{"compound": "anatase TiO2", "space_group": "I41/amd", "system": "N on O's site next to Y on Ti's site, charge +1, spin 1/2, about Cs symmetry, nucleus: Ti with 5 O at 1.79 to 2.03 Å and 1 N at 2.13 Å, 2.13 Å from the atom with the most spin", "method": "HSE", "⁴⁷Ti isotropic hyperfine coupling constant [MHz]": 2.10, "⁴⁷Ti anisotropic hyperfine coupling b (A∥ = a + 2b) [MHz]": 0.23, "quadrupole coupling constant eQV_zz/h for titanium-47 [MHz]": 32.5, "η": 0.41, "spin-up minus spin-down electron count in the atom's Voronoi cell [electrons]": -0.007, "net s-electron spin within the atom's projector augmented-wave sphere [electrons]": -0.001}